Simulation summary

Formula & Symmetry & Method & Result & measured \\
\hline
SrPdCdGa$_2$ & P4/nmm & PBEsol & lattice parameter along the a axis 4.405 Å; cell length c 10.90 Å; volumetric mass density 7.000 g/cc; nearest-neighbor distance averaged over all atoms 2.725 Å; minimum nearest-neighbour distance 2.492 Å & - \\
HfGeO$_4$ & I4$_1$/a & PBE & lattice parameter along the a axis 4.888 Å; cell length c 10.59 Å & a = 4.849 Å (scheelite, X-ray diffraction) \\
GePBr & C2 & rev-vdW-DF2 & lattice parameter along the a axis 7.678 Å; b 11.77 Å; cell length c 4.610 Å; volumetric mass density 3.661 g/cc; nearest-neighbor distance averaged over all atoms 2.376 Å; mean interatomic distance between germanium and its 2 nearest neighbouring atoms 2.252 Å & - \\
CoAl$_2$ & P$\bar{3}$m1 & PBEsol & lattice parameter along the a axis 2.755 Å; cell length c 6.067 Å; volumetric mass density 4.701 g/cc; nearest-neighbor distance averaged over all atoms 2.431 Å; minimum nearest-neighbour distance 2.431 Å & - \\